{"formula": "Al1 Cl7 Se1", "sg": "P1", "xc": "r2SCAN+D3(BJ)", "length of lattice vector a [angstrom]": 6.265, "unit-cell edge length b [angstrom]": 8.150, "lattice constant c [angstrom]": 9.662, "density ρ [g/cm³]": 2.464, "average distance from each atom to its closest neighbor [angstrom]": 2.144}